| crystal | space group | theory | mean Cu-site bond distance (CN = 12) [angstrom] |
|---|---|---|---|
| CuAl3 | P2/c | r²SCAN | 2.742 |
| Cu3Al5 | P2/m | r²SCAN | 2.673 |
| Cu2Al | P2_1/m | GGA-PBEsol | 2.627 |
| FeCo3Cu2 | P2/m | GGA-PBEsol | 2.490 |